r2SCAN meta-GGA predicts that hexagonal Pt₃Zr₂Hf₃ in P6₃/mcm, hexagonal has a volume of 19.5 Å³ per atom.
r2SCAN meta-GGA predicts that orthorhombic Rh₃Sc₄Ge in Pmmm, orthorhombic has a volume of 17.1 Å³ per atom.